DFT results

Crystal; System; Method; Remark; Lower limit of log10 of the uptake rate on Cu(111) over that on SiOCH (150 °C); Upper limit of log10 of the uptake rate on Cu(111) over that on SiOCH (150 °C)
bare Cu(111) versus methylated amorphous SiO2 (a model of SiOCH), with 2.8 Si-CH3 and 1.4 OH per nm²; "initial uptake of (2,4-dimethylpentadienyl)(ethylcyclopentadienyl)ruthenium after the inhibitor (dimethylamino)trimethylsilane (100 Pa; a layer with a one-molecule gap in each cell wherever it stays, which leaves SiOCH with none), precursor at 10 Pa"; transition-state theory on optB88-vdW//r2SCAN+rVV10 (no better than guessing on published processes); "r2SCAN+rVV10 missed its lab check on sticking probabilities; first steps on ideal surfaces, not a film's selectivity; one patch of a glass that a learned potential made; the limits are for a further step that takes 1 s or no time; the slab may have a lower form; this approach missed its lab check on selectivity; uptake on Cu(111) may be too high; uptake on SiOCH may be too low"; 1.7; 3.2